DFT results

When the aqueous cleavage of the Si-F bond of Si(OSiH3)2(OH)-F (a cluster model of fluorinated SiO2) by water (model with 3 extra explicit waters, reacting associatively in pure water) is calculated with r²SCAN-D4/SMD//B3LYP-D4 (remark: this method missed its lab check), the Gibbs free energy barrier at 25 °C (largest rise from the reactants or any preceding minimum) is 54.8 kJ/mol and the log10(k_Eyring/s⁻¹) per bond at 25 °C in pure water is 3.2.

When the aqueous cleavage of the Si-O bond of Si(CH2SiH3)(OH)2-OSiH3 (a cluster model of a low-k film or a silane's monolayer) by HF (extra explicit waters: 3, etchant: 1 M, mechanism: associative) is calculated with ωB97M-V/SMD//B3LYP-D4 (remark: this method missed its lab check; in ωB97M-V/SMD it lies below a neighboring minimum, so is no barrier from that side), the ΔG(separated reactants → TS2) at 25 °C (H transfer) is 50.1 kJ/mol and the free energy at 25 °C of the third activated complex (cleavage of the Si-O bond) with the separated reactants taken as zero is 40.5 kJ/mol.

When Al2O3 (R-3c, No. 167) (corundum lattice, compressive loading in the [10-10] direction, remaining stresses relaxed to zero) is calculated with DFT-PBEsol, the σ_true (compression positive) at compressive strain ε = 0.8% is 3.24 GPa, the σ_true (compression positive) at compressive strain ε = 2% is 8.36 GPa, the σ_true (compression positive) at compressive strain ε = 4% is 17.4 GPa, the σ_true (compression positive) at compressive strain ε = 6% is 27.5 GPa, the σ_true (compression positive) at compressive strain ε = 8% is 38.0 GPa and the σ_true (compression positive) at compressive strain ε = 10% is 49.5 GPa.

We ran CCSD(T) with measured sublimation enthalpies on the reaction Mo((CH3)3CN)2Cl2(g) + 3/5 N2O(g) → Mo(s) + 8/5 CH3C(CH3)NH(g) + 8/5 CH3CN(g) + 3/10 O2(g) + 2 HCl(g) and found that its 298 K reaction enthalpy is 2.49 eV.

We ran ωB97M-V/SMD//B3LYP-D4 on F⁻-induced Si–N bond scission in Si(NHSiH3)2(NH2)-NH2 (a cluster representing silicon nitride) in water (extra explicit waters: 3, etchant: 1 M, mechanism: associative) (remark: this method missed its lab check; ωB97M-V's Si-N barriers are far below those from measured etch rates) and found that its gas-phase electronic term ΔE‡_gas of the Gibbs energy of activation at 25 °C is -44.1 kJ/mol, its solvation contribution to the Gibbs free energy of activation (implicit solvent, 25 °C) is 36.3 kJ/mol, its zero-point vibrational energy (ZPVE) contribution to the Gibbs energy of activation at 25 °C is 8.2 kJ/mol, its thermal correction to ΔH‡ at 25 °C (ZPE not included) is -2.7 kJ/mol and its −TΔS contribution to ΔG‡ at 25 °C is 61.2 kJ/mol.

We ran DFT-r2SCAN on a carbon–sulfur defect pair (CO–SO) in monoclinic HfO2 (charge -2, on the O site with 4 Hf at 2.14 to 2.25 Å and the O site with 3 Hf at 2.04 to 2.14 Å, atom: C with 4 Hf at 2.09 to 2.17 Å and 2 O at 2.61 to 2.69 Å, part of the defect) and found that its C Bader charge q (ground state) is -1.82 e.

We ran r²SCAN+rVV10 on a reorganized amorphous SiO2 surface with OH termination after HF adsorption to a coverage of 4.1 nm⁻² (surface unit cell of 1.45 nm²) (remark: a rebuilt layer, which a real surface needn't reach; one patch of a glass that a learned potential made) and found that its pre-modification mean Bader charge of surface O that becomes bonded to 1 added H is -1.58 e, its post-modification mean Bader charge of surface O bound to 1 added H is -1.39 e, its mean d(O–Si) of intact back bonds, pre-modification, surface O receiving 1 added H is 1.628 angstrom and its mean bond distance from surface O carrying 1 added H to its back-bonded Si neighbours, intact bonds, after modification is 1.618 angstrom.

We ran r²SCAN+rVV10 on r²SCAN geometries on Al_i in amorphous Al3O3N (energetically preferred site of each cell, arithmetic mean over cells) (remark: not checked against measurements; a learned potential made the glass; a charge between them is left out, as it didn't stay on the guest) and found that its E(3+/+) - E_VBM is 2.34 eV.

When the (3 3 -2) face of WSi2 (C11b structure, unreconstructed, vicinal to (110), second lowest-energy edge termination in PBEsol at midway chemical potentials, whose least coordinated atom is Si with 5 neighbours, stoichiometric) is calculated with LDA on rescaled PBEsol geometries (remark: not checked against measurements), the workfunction is 4.71 eV.

We ran r²SCAN+rVV10//rev-vdW-DF2 on Si-terminated HfSi(210) (lattice parameters b < c < a) covered with atomic hydrogen (1.07 nm² surface supercell) (remark: not checked against measurements; the surface itself rearranges; at best metastable in rev-vdW-DF2) and found that its average formation energy per adsorbate at a coverage of 23.4 nm⁻², relative to gas-phase H2 is -0.05 eV.

We ran r²SCAN on r²SCAN+rVV10 geometries on H in place of O at the 180° domain wall on (010) in polar orthorhombic (Pca21) Hf0.5Zr0.5O2 (with the tetragonal pattern reversed and the polar layers in register, which is locally Pbca, cations ordered in planes that alternate along c, charge +1, defect at (0.25, 0.75, 0.25) of the non-polar parent's cell, 3-fold O site, one defect per 53 Å² of wall, wall moving with oxygen crossing the cation plane) (remark: not checked against measurements) and found that its domain-wall motion barrier without the defect, for the same wall area is 0.774 eV.

We ran rev-vdW-DF2//r²SCAN+rVV10 on the reaction 1/2 H2(g) → H(surface) on H adsorbed on clean Al(110), coverage 17.8 nm⁻² (surface unit cell of 0.90 nm²) (remark: r2SCAN+rVV10 missed its lab check; a rebuilt layer, which a real surface needn't reach) and found that its mean ΔE_rxn from zero up to this coverage is 0.02 eV and its mean ΔE_rxn from 13.3 nm⁻² up to this coverage is 0.03 eV.

We ran DFT-r2SCAN on an O atom (bonded to 3 In and 1 Ga; 3.19 Å from the defect) at an O vacancy (charge +2; the missing O was bonded to 2 In and 1 Ga; nearest metals In at 2.0 Å, In at 2.4 Å, Ga at 2.6 Å, Ga at 3.0 Å and Ga at 3.4 Å) in In-Ga-Zn oxide (amorphous, 3:2:1 metal atomic ratio) (remark: not checked against measurements; a learned potential made the glass; without the cell's charged background, about 0.2 eV higher per unit of positive charge; with the core hole its sign may differ) and found that its initial-state O 1s core-level binding energy shift relative to the O average in the defect-free film is 0.30 eV and its initial-state O 1s core-level binding energy shift relative to the same atom in the defect-free structure is 0.15 eV.

When an O atom (bonded to 1 In and 2 Zn at 1.88 to 2.14 Å) in amorphous InGaZnO4 of low density (4.75 g/cm³) (defect-free, quenched sample 1) is calculated with r²SCAN with semicore states (remark: such values missed their lab check; a learned potential made the glass; the sign means little, as η is near 1), the C_Q(¹⁷O) is -3.28 MHz.

We ran ωB97M-V//ωB97X-D3(BJ) on the gas-phase dissociation TeHPh⁺ → TePh⁺ + H (remark: not checked against measurements) and found that its reaction energy for dissociation at 0 K is 2.69 eV.

We ran r²SCAN + T-matrix and Boltzmann transport on ruthenium at the silicon position (RuSi) in 4H-SiC (P63mc, No. 186) (4H polytype, Si(h) site, q = 0, defect concentration 1×10²⁰ cm⁻³) (remark: this method missed its lab check) and found that its mean phonon-defect scattering rate at 2 THz (force-constant perturbation only) is 0.062 ns⁻¹, its mean phonon-defect scattering rate at 3 THz (force-constant perturbation only) is 0.34 ns⁻¹, its mean phonon-defect scattering rate at 4 THz (force-constant perturbation only) is 1.3 ns⁻¹, its mean phonon-defect scattering rate at 6 THz (force-constant perturbation only) is 18 ns⁻¹, its mean phonon-defect scattering rate at 8 THz (force-constant perturbation only) is 130 ns⁻¹ and its mean phonon-defect scattering rate at 12 THz (force-constant perturbation only) is 56 ns⁻¹.